| Crystal | Space group | System | Method | Remark | Distance between the Ir-Ir neighbours that the load stretches most (at 10% tensile strain) [Å] | Distance between the Ir-Ir neighbours that the load stretches most (at 12.5% tensile strain) [Å] | Distance between the Ir-Ir neighbours that the load stretches most (at 15% tensile strain) [Å] | Distance between the Ir-Ir neighbours that the load stretches most (at 17.5% tensile strain) [Å] | Distance between the Ir-Ir neighbours that the load stretches most (at 20% tensile strain) [Å] | Distance between the Ir-Ir neighbours that the load stretches most (at 22.5% tensile strain) [Å] |
|---|---|---|---|---|---|---|---|---|---|---|
| Ir | Fm-3m | under a constant hydrostatic pressure of 4 GPa, in tension along [111], other stresses relaxed, stress and strain counted from the hydrostatic state | r2SCAN meta-GGA | past the first instability in r2SCAN | 2.879 | 2.923 | 2.967 | 3.012 | 3.058 | 3.104 |